DFT results

the aqueous cleavage of the In-As bond of InCl2(H2O)-AsH2 (a cluster model of InAs) by water (3 further explicit waters, in pure water, hydrolysis) was studied in ωB97M-V/C-PCM//B3LYP-D4 (remark: this method missed its lab check; the metal has fewer neighbors than in many solids, so may react far more easily than its film; the metal may hold too few waters; ωB97M-V's barriers on metals are below measured ones), where its maximum Gibbs energy rise from the reactants or any minimum to a later transition state at 25 °C equals 99.7 kJ mol⁻¹ and its log10 of the Eyring rate constant per bond (s⁻¹) in pure water at 25 °C equals -4.7. Within ωB97M-V/C-PCM//B3LYP-D4, the cleavage of the Si–O bond by HCl in water for the Si(OH)F2-OSiH3 cluster model of SiO2 (explicit solvation by 3 extra waters, 1 molar etchant in preassociated form, associative channel) (remark: this method missed its lab check) is found to have a maximum Gibbs energy rise from the reactants or any minimum to a later transition state at 25 °C of 83.5 kJ mol⁻¹ and a log10(k_Eyring/s⁻¹) per bond at 25 °C with 1 mol/L pre-associated etchant of -1.8. Within ωB97M-V/C-PCM//B3LYP-D4, the aqueous oxidation of the Si-Si bond of SiH-Si under the dimer of a nine-atom cage cut from Si(100) and capped with H (a cluster model of silicon) by peracetic acid (3 further explicit waters, etchant at 1 mol/L, one-step oxidation) (remark: this method missed its lab check) is found to have a maximum Gibbs energy rise from the reactants or any minimum to a later transition state at 25 °C of 128.2 kJ mol⁻¹ and a log10 of the per-bond transition state theory rate in s⁻¹ at 25 °C in 1 M etchant of -9.7. Within r²SCAN-D4/SMD//B3LYP-D4, the aqueous reaction of water with the GeO2 model cluster GeCl3-OGeH3 that breaks the Ge–O bond (neat H₂O, associative path, 3 added explicit H₂O) (remark: this method missed its lab check; the vibrations don't confirm a saddle) is found to have a maximum Gibbs energy rise from the reactants or any minimum to a later transition state at 25 °C of 37.0 kJ mol⁻¹ and a log10 of the Eyring rate constant per bond (s⁻¹) in pure water at 25 °C of 6.3. Within LC-ωPBE-D3(BJ)/SMD//B3LYP-D4, the aqueous cleavage of the B-O bond of [B(OH)3-OSiH3]⁻ (a cluster model of borosilicate glass) by H3PO4 (dissociative reaction path, 1 M etchant, 3 added explicit waters) (remark: this method missed its lab check) is found to have a maximum Gibbs energy rise from the reactants or any minimum to a later transition state at 25 °C of 38.6 kJ mol⁻¹ and a log10 of the per-bond transition state theory rate in s⁻¹ at 25 °C in 1 M etchant of 6.0. Within PBE0-D3(BJ)/SMD//B3LYP-D4, Ge-Ge bond oxidation by aqueous peracetic acid (Ge cluster model Ge(GeH3)F2-GeH3) (+3 explicit H2O, 1 M etchant, 1-step oxidation, alternative to the lowest route found) (remark: this method missed its lab check; ωB97M-V's barriers for Ge and SiGe are far above those from measured etch rates) is found to have a maximum Gibbs energy rise from the reactants or any minimum to a later transition state at 25 °C of 97.0 kJ mol⁻¹. Within ωB97M-V/C-PCM//B3LYP-D4, the aqueous-phase HCl attack that cleaves the Hf–O bond of the Hf-silicate model cluster Hf(OH)3-OSi(OH)3 (with 3 extra waters treated explicitly, 1 mol L⁻¹ preassembled etchant, metal first coordinates the incoming group) (remark: this method missed its lab check; rough, as its top isn't a saddle; the metal has fewer neighbors than in many solids, so may react far more easily than its film; the metal may hold too few waters; ωB97M-V's barriers on metals are below measured ones; forms with a further bridge, which can be much lower, were left out) is found to have a maximum Gibbs energy rise from the reactants or any minimum to a later transition state at 25 °C of 83.7 kJ mol⁻¹ and a log10(k_Eyring/s⁻¹) per bond at 25 °C with 1 mol/L pre-associated etchant of -1.9. the cleavage of the In–As bond by HF in water for the In(OH)2(H2O)-AsH2 cluster model of InAs (pathway other than the lowest located, new ligand first coordinates at the metal center, 3 additional waters treated explicitly, 1 molar etchant) was studied in r²SCAN-D4/SMD//B3LYP-D4 (remark: this method missed its lab check; the metal has fewer neighbors than in many solids, so may react far more easily than its film; the metal may hold too few waters; ωB97M-V's barriers on metals are below measured ones), where its maximum Gibbs energy rise from the reactants or any minimum to a later transition state at 25 °C equals 92.1 kJ mol⁻¹. the aqueous reaction of water with the GeO2 model cluster Ge(OGeH3)(OH)2-OGeH3 that breaks the Ge–O bond (neat H₂O, associative path, 3 added explicit H₂O) was studied in LC-ωPBE-D3(BJ)/SMD//B3LYP-D4 (remark: this method missed its lab check), where its maximum Gibbs energy rise from the reactants or any minimum to a later transition state at 25 °C equals 67.4 kJ mol⁻¹ and its log10 of the Eyring rate constant per bond (s⁻¹) in pure water at 25 °C equals 1.0. the aqueous cleavage of the Si-O bond of Si(OH)3-OGa(OH)2(H2O) (a cluster model of a silicate of Ga) by water (helped by H3PO4) (3 further explicit waters, etchant at 1 mol/L, an alternative to the lowest path found, associative path) was studied in ωB97M-V/C-PCM//B3LYP-D4 (remark: this method missed its lab check; the metal has fewer neighbors than in many solids, so may react far more easily than its film; the metal may hold too few waters; forms with a further bridge, which can be much lower, were left out), where its maximum Gibbs energy rise from the reactants or any minimum to a later transition state at 25 °C equals 82.6 kJ mol⁻¹. Within PBE0-D3(BJ)/SMD//B3LYP-D4, the aqueous cleavage of the Si-O bond of Si(OH)2-O in the ring Si(OH)2O(SiH2O)2 (a cluster model of strained SiO2) by HF with H3O⁺ (explicit solvation by 3 extra waters, 1 molar etchant in preassociated form, associative channel) (remark: this method missed its lab check) is found to have a maximum Gibbs energy rise from the reactants or any minimum to a later transition state at 25 °C of 65.1 kJ mol⁻¹ and a log10(k_Eyring/s⁻¹) per bond at 25 °C with 1 mol/L pre-associated etchant of 1.4. OH⁻-induced Si–Si cleavage of SiH2F-SiH3 in water (cluster model for Si) (microsolvated by 3 extra waters, 1 mol/L etchant, associative route) was studied in ωB97M-V/SMD//B3LYP-D4 (remark: this method missed its lab check; rough, as its top isn't a saddle), where its maximum Gibbs energy rise from the reactants or any minimum to a later transition state at 25 °C equals 36.1 kJ mol⁻¹ and its log10 of the per-bond transition state theory rate in s⁻¹ at 25 °C in 1 M etchant equals 6.5. Within ωB97M-V/SMD//B3LYP-D4, the aqueous cleavage of the Si-Br bond of SiH3-Br by water (helped by HF) (3 further explicit waters, etchant at 1 mol/L, an alternative to the lowest path found, associative path) (remark: this method missed its lab check) is found to have a maximum Gibbs energy rise from the reactants or any minimum to a later transition state at 25 °C of 42.8 kJ mol⁻¹. Within PBE0-D3(BJ)/SMD//B3LYP-D4, H3O⁺-assisted hydrolysis of AlF2(H2O)–OAl(OH)2(H2O) (a cluster mimicking Al2O3) at the Al–O bond in water (3 additional explicit water molecules, 1 M etchant, hydrolysis) (remark: this method missed its lab check; the metal has fewer neighbors than in many solids, so may react far more easily than its film; the metal may hold too few waters; ωB97M-V's barriers on metals are below measured ones; forms with a further bridge, which can be much lower, were left out) is found to have a maximum Gibbs energy rise from the reactants or any minimum to a later transition state at 25 °C of 49.8 kJ mol⁻¹ and a log10 of the per-bond transition state theory rate in s⁻¹ at 25 °C in 1 M etchant of 4.1. the aqueous cleavage of the Si-O bond of Si(OH)2-O in the ring Si(OH)2O(SiH2O)4 (a cluster model of SiO2) by HF (microsolvated by 3 extra waters, 1 mol/L etchant, associative route) was studied in ωB97M-V/C-PCM//B3LYP-D4 (remark: this method missed its lab check), where its maximum Gibbs energy rise from the reactants or any minimum to a later transition state at 25 °C equals 55.4 kJ mol⁻¹ and its log10 of the per-bond transition state theory rate in s⁻¹ at 25 °C in 1 M etchant equals 3.1. Within ωB97M-V/C-PCM//B3LYP-D4, the splitting of the germanium–hydrogen bond of GeH2(SiH3)–H (a cluster mimicking SiGe) by the OH⁻ anion in water (with 3 extra explicit water molecules and 1 M etchant, via a direct route with no adduct, other than the lowest route identified) (remark: this method missed its lab check; ωB97M-V's barriers for Ge and SiGe are far above those from measured etch rates) is found to have a maximum Gibbs energy rise from the reactants or any minimum to a later transition state at 25 °C of 131.8 kJ mol⁻¹.